KCP [Cc]; PBEsol; mean clamped-ion dielectric constant: 2.856; long-wavelength index of refraction (isotropic average): 1.690
Y2ScAlO6 [R-3, no. 148]; HSE06+BSE; binding energy of the lowest Q = 0 exciton: 0.680 eV; refractive index at 589 nm including excitonic effects: 2.074
BaCF [C2/m, no. 12], ε_biax = +2.4% in the (001) plane, all other strains zero; PBEsol; E_strained − E_unstrained: 8.149 meV atom⁻¹; average in-plane normal stress (+ tensile, − compressive): 2.459 GPa
B2Al2NAs3 [C2, no. 5]; PET-OMat-S (machine-learned potential); K0: 114 GPa
BiN2F5 [Immm, no. 71]; PBEsol+D3 (remark: doubtful: it relaxed to a cell whose proportions differ from the given one's by over 8%); lowest optical phonon frequency at Γ (imaginary shown as negative): 63.42 cm⁻¹
Nb6MoRh [Cmmm]; PET-MAD-S 1.6 (machine-learned potential); E_f: -0.17 eV atom⁻¹
PtZn2Si [P6_3/mmc, no. 194]; r2SCAN; mean atomic volume: 15.0 Å³ per atom
WMo2STe3Se2 [Cm], +3% biaxial strain in the (001) plane; LDA; calculated bandgap: 0.53 eV
Ta5Sn [Cmmm]; PET-OMAD-S (machine-learned potential); lowest optical phonon frequency at Γ (imaginary shown as negative): 64.94 cm⁻¹
In5N2PSbAs [Cm, no. 8]; N12; average DOS within approximately ±0.4 eV of the Fermi level: 0.140 states/eV per atom
TaNi2Al [P4/mmm, no. 123]; PBEsol; E_f: -0.45 eV atom⁻¹
monoclinic HfO2 [P2_1/c, no. 14], sheared by +1.5% between the [100] and [010] axes; r2SCAN; mean nearest-neighbour (NN) spacing: 2.073 Å; shortest center-to-vertex distance in the O coordination polyhedron: 2.030 Å; longest O bond length in the first coordination shell: 2.263 Å